Calculated properties

Q: What does HSE06 give for interstitial H next to Al-site Hf in α-aluminum(III) oxide [R-3c] (most stable configuration of each charge state) (remark: not checked against measurements)?
A: The charge-state -1 relaxation volume, Fermi level pinned to the valence band edge is 15.1 Å^3 and the Ω_rel for q = -1 with E_F at the conduction-band minimum is 6.9 Å^3.